Simulation summary

## amorphous In-Ga-Zn oxide (In:Ga:Zn = 1:3:6), Zn atom (bonded to 5 O; 3.29 Å from the defect) at an O vacancy holding one H (charge +1; as H on metal; the missing O was bonded to 1 Ga and 3 Zn; nearest metals Zn at 1.8 Å, Zn at 1.9 Å, Zn at 2.3 Å, Ga at 2.8 Å and Zn at 3.3 Å)
r²SCAN results
remark: not checked against measurements; a learned potential made the glass; without the cell's charged background, about 0.2 eV higher per unit of positive charge; with the core hole its sign may differ
initial-state contribution to the Zn 1s binding energy shift from the average over Zn atoms in the defect-free film: -0.01 eV
Zn 1s binding energy shift without final-state effects, relative to the same atom in the absence of the defect: 0.07 eV

## amorphous In-Zn oxide (In:Zn = 1:3), Zn atom (neighbours O at 1.94, 1.96 and 2.10 Å; H at 1.57 Å; nearest metal Zn at 2.82 Å; 1.57 Å from the defect) at an O vacancy holding one H (charge -1; as H on metal; the missing O was bonded to 1 In and 3 Zn; nearest metals In at 1.4 Å, Zn at 1.8 Å, Zn at 2.1 Å, Zn at 2.7 Å and Zn at 3.3 Å)
r²SCAN results
remark: not checked against measurements; a learned potential made the glass; it may ionize in a larger cell; metals trap two of the electrons, and in HSE06 such forms are almost never as stable as charge +1; without the cell's charged background, about 0.2 eV higher per unit of positive charge; with the core hole its sign may differ
initial-state contribution to the Zn 1s binding energy shift from the average over Zn atoms in the defect-free film: 0.37 eV
Zn 1s binding energy shift without final-state effects, relative to the same atom in the absence of the defect: 0.27 eV

## amorphous In-Ga-Zn-O (In:Ga:Zn = 2:3:1), Zn atom (bonded to 4 O; 3.73 Å from the defect) at an O vacancy holding one H (charge -1; as H on metal; the missing O was bonded to 1 In and 2 Ga; nearest metals Ga at 1.8 Å, Ga at 1.8 Å, In at 2.1 Å, Ga at 3.6 Å and Ga at 3.6 Å)
r²SCAN results
remark: not checked against measurements; a learned potential made the glass; it may ionize in a larger cell; metals trap two of the electrons, and in HSE06 such forms are almost never as stable as charge +1; without the cell's charged background, about 0.2 eV higher per unit of positive charge; with the core hole its sign may differ
initial-state contribution to the Zn 1s binding energy shift from the average over Zn atoms in the defect-free film: -0.02 eV
Zn 1s binding energy shift without final-state effects, relative to the same atom in the absence of the defect: -0.30 eV

## amorphous InGaZnO4 (cooled at 270 K/ps), Zn atom (bonded to 4 O; to 5 O without the defect; 3.82 Å from the defect) at an O vacancy (charge +2; the missing O was bonded to 1 In, 1 Ga and 1 Zn; nearest metals Zn at 2.1 Å, In at 2.5 Å, Ga at 3.0 Å, Ga at 3.1 Å and Ga at 3.5 Å)
r²SCAN results
remark: not checked against measurements; a learned potential made the glass; without the cell's charged background, about 0.2 eV higher per unit of positive charge; with the core hole its sign may differ
initial-state contribution to the Zn 1s binding energy shift from the average over Zn atoms in the defect-free film: 0.15 eV
Zn 1s binding energy shift without final-state effects, relative to the same atom in the absence of the defect: 0.39 eV

## amorphous In-Ga-Zn-O (In:Ga:Zn = 1:1:2), Zn atom (bonded to 4 O; 3.44 Å from the defect) at an O vacancy (charge +2; the missing O was bonded to 1 In and 3 Zn; nearest metals In at 2.1 Å, Zn at 2.3 Å, Zn at 2.5 Å, Zn at 2.8 Å and Ga at 3.4 Å)
r²SCAN results
remark: not checked against measurements; a learned potential made the glass; without the cell's charged background, about 0.2 eV higher per unit of positive charge; with the core hole its sign may differ
initial-state contribution to the Zn 1s binding energy shift from the average over Zn atoms in the defect-free film: 0.01 eV
Zn 1s binding energy shift without final-state effects, relative to the same atom in the absence of the defect: -0.23 eV

## amorphous In-Ga-Zn-O (In:Ga:Zn = 2:1:3), Zn atom (bonded to 4 O; 2.68 Å from the defect) at interstitial H (charge +1; as a hydroxyl; nearest metals Zn at 2.5 Å, Zn at 2.5 Å, In at 2.7 Å, Zn at 2.7 Å and In at 3.0 Å)
r²SCAN results
remark: not checked against measurements; a learned potential made the glass; without the cell's charged background, about 0.2 eV higher per unit of positive charge; with the core hole its sign may differ
initial-state contribution to the Zn 1s binding energy shift from the average over Zn atoms in the defect-free film: 0.28 eV
Zn 1s binding energy shift without final-state effects, relative to the same atom in the absence of the defect: 0.36 eV

## amorphous In-Ga-Zn-O (In:Ga:Zn = 1:1:4), Zn atom (bonded to 4 O; to 5 O without the defect; 2.59 Å from the defect) at interstitial H (charge -1; as a hydroxyl; nearest metals Zn at 2.4 Å, Zn at 2.6 Å, Zn at 2.6 Å, Ga at 2.7 Å and In at 2.7 Å)
r²SCAN results
remark: not checked against measurements; a learned potential made the glass; the structure isn't a minimum in HSE06; it may ionize in a larger cell; metals trap two of the electrons, and in HSE06 such forms are almost never as stable as charge +1; without the cell's charged background, about 0.2 eV higher per unit of positive charge; with the core hole its sign may differ
initial-state contribution to the Zn 1s binding energy shift from the average over Zn atoms in the defect-free film: -0.21 eV
Zn 1s binding energy shift without final-state effects, relative to the same atom in the absence of the defect: -0.15 eV

## amorphous Ga-Zn-O with Ga:Zn = 1:1, Zn atom (bonded to 4 O; 3.70 Å from the defect) at an O vacancy holding one H (charge +1; as H on metal; the missing O was bonded to 2 Ga and 1 Zn; nearest metals Zn at 1.9 Å, Ga at 2.1 Å, Ga at 2.2 Å, Ga at 3.2 Å and Zn at 3.2 Å)
r²SCAN results
remark: not checked against measurements; a learned potential made the glass; without the cell's charged background, about 0.2 eV higher per unit of positive charge; with the core hole its sign may differ
initial-state contribution to the Zn 1s binding energy shift from the average over Zn atoms in the defect-free film: -0.02 eV
Zn 1s binding energy shift without final-state effects, relative to the same atom in the absence of the defect: -0.14 eV

## amorphous In-Ga-Zn-O (In:Ga:Zn = 1:3:2), Zn atom (bonded to 4 O; 3.42 Å from the defect) at interstitial H (charge -1; as H on metal; nearest metals Zn at 1.8 Å, In at 1.9 Å, Ga at 2.7 Å, In at 3.2 Å and Ga at 3.2 Å)
r²SCAN results
remark: not checked against measurements; a learned potential made the glass; usually not the lowest form at this charge; without the cell's charged background, about 0.2 eV higher per unit of positive charge; with the core hole its sign may differ
initial-state contribution to the Zn 1s binding energy shift from the average over Zn atoms in the defect-free film: -0.20 eV
Zn 1s binding energy shift without final-state effects, relative to the same atom in the absence of the defect: -0.01 eV

## amorphous In-Ga-Zn oxide (In:Ga:Zn = 5:1:3), Zn atom (neighbours O at 1.88, 1.97, 1.98 and 2.17 Å; nearest metal In at 2.90 Å; 3.97 Å from the defect) at interstitial H (charge +1; as a hydroxyl; nearest metals In at 2.5 Å, In at 2.5 Å, In at 3.0 Å, In at 3.0 Å and In at 3.0 Å)
r²SCAN results
remark: not checked against measurements; a learned potential made the glass; without the cell's charged background, about 0.2 eV higher per unit of positive charge; with the core hole its sign may differ
initial-state contribution to the Zn 1s binding energy shift from the average over Zn atoms in the defect-free film: 0.42 eV
Zn 1s binding energy shift without final-state effects, relative to the same atom in the absence of the defect: 0.63 eV

## amorphous In-Zn-O with In:Zn = 5:1, Zn atom (bonded to 4 O; 3.99 Å from the defect) at an O vacancy holding one H (charge -1; as H on metal; the missing O was bonded to 3 In; nearest metals In at 1.9 Å, In at 2.0 Å, In at 2.4 Å, In at 2.7 Å and Zn at 4.0 Å)
r²SCAN results
remark: not checked against measurements; a learned potential made the glass; the structure isn't a minimum in HSE06; it may ionize in a larger cell; metals trap two of the electrons, and in HSE06 such forms are almost never as stable as charge +1; without the cell's charged background, about 0.2 eV higher per unit of positive charge; with the core hole its sign may differ
initial-state contribution to the Zn 1s binding energy shift from the average over Zn atoms in the defect-free film: 0.30 eV
Zn 1s binding energy shift without final-state effects, relative to the same atom in the absence of the defect: 0.04 eV

## amorphous In-Ga-Zn oxide (In:Ga:Zn = 2:2:1), Zn atom (neighbours O at 1.88, 1.93, 1.95 and 2.12 Å; nearest metal Zn at 2.90 Å), defect-free, quenched sample 2
r²SCAN results
remark: not checked against measurements; a learned potential made the glass
initial-state contribution to the Zn 1s binding energy shift from the average over Zn atoms in the defect-free film: -0.25 eV